NbCuSi (space group P4/nmm, #129) was studied in r²SCAN, where its states at the Fermi level equals 0.15 per eV per atom.

AgTaS3 (space group P2_1/m, #11) was studied in r²SCAN+rVV10, where its electron mass (along b) equals 0.31 m_e, its electron mass (at 2° from a) equals 0.38 m_e and its electron mass (at 2° from the normal to the ab plane) equals 2.9 m_e.

C8H11N4NaO8 (space group P-1, #2) was studied in r²SCAN+rVV10, where its gap slope with pressure equals 51.2 meV/GPa, its calculated gap slope with log volume equals -1.16 eV, its calculated least direct gap slope with log volume equals -1.28 eV and its hydrostatic bulk modulus equals 22.7 GPa.

VNiIr2 (space group P4/mmm) was studied in r²SCAN, where its interband ε2 (0.5 eV) equals 51, its interband ε2 (0.75 eV) equals 62, its interband ε2 (1 eV) equals 63, its interband ε2 (1.25 eV) equals 55, its interband ε2 (1.5 eV) equals 60 and its interband ε2 (2 eV) equals 53.

TlCrMoF6 (space group C2/c) was studied in HSE, where its sizes of the largest moments within atomic spheres (Cr) equals 3.18 μB and its sizes of the largest moments within atomic spheres (Mo) equals 1.71 μB.

AuOF (space group R-3, #148) was studied in r²SCAN shifted to the HSE06 gap, where its refractive index at long wavelengths equals 2.01, its electronic permittivity equals 4.03, its refractive index at 589 nm equals 2.10, its birefringence at long wavelengths equals 0.036, its birefringence at 589 nm equals 0.026 and its Abbe number equals 14.

Within r²SCAN, TaWMoCr (space group F-43m, #216) is found to have a states at the Fermi level per eV per atom of its element (Ta 5d) of 0.21, a states at the Fermi level per eV per atom of its element (W 5d) of 0.28, a states at the Fermi level per eV per atom of its element (Mo 4d) of 0.46 and a states at the Fermi level per eV per atom of its element (Cr 3d) of 0.85.

Within r²SCAN, BaOsH9 (space group P6_3/mmc, #194) is found to have an interband ε2 (3 eV) of 0.89 and an interband ε2 (5 eV) of 0.22.

Within r²SCAN, Mg2Rh4AlSi (space group P4/mmm, #123) is found to have a reflectance (450 nm) of 51 %, a reflectance (550 nm) of 51 %, a reflectance (633 nm) of 53 % and a reflectance (650 nm) of 54 %.

Within r²SCAN+rVV10, LaCoSi (space group P4/nmm) is found to have a resistivity times mean free path along worst axis of 56.2 ×10⁻¹⁶ Ω m².

Within r²SCAN, HfCoB3 (space group Cmcm) is found to have a states at Fermi level with spin-orbit coupling of 0.14 per eV per atom and a cohesive energy with spin-orbit coupling of 6.51 eV/atom.

Within r²SCAN, Sm4Pd10In21 (space group C2/m, #12) is found to have a plasma frequency of 3.43 eV, a rms Fermi velocity of 5.51 ×10⁵ m/s, a resistivity times mean free path of 24.8 ×10⁻¹⁶ Ω m², a lowest plasma frequency of 1.95 eV, a highest plasma frequency of 5.10 eV and a resistivity times mean free path along best axis of 11.8 ×10⁻¹⁶ Ω m².